Computed values

With HSE06 on r²SCAN geometries, we obtain for an In atom (with a share of the trapped electrons; neighbours O at 2.05, 2.21, 2.23, 2.26 and 2.39 Å; nearest metal In at 2.83 Å; 3.67 Å from the defect) at interstitial H (charge -1; as a hydroxyl; nearest metals Ga at 2.5 Å, In at 2.7 Å, Zn at 3.0 Å, In at 3.4 Å and In at 3.5 Å) in amorphous InGaZnO4 quenched at 270 K/ps (remark: such values missed their lab check, which had only other elements; a learned potential made the glass; it may ionize in a larger cell; metals trap two of the electrons, and in HSE06 such forms are almost never as stable as charge +1) a C_Q (e²qQ/h) of ¹¹⁵In of -260 MHz and an electric field gradient asymmetry parameter of 0.26.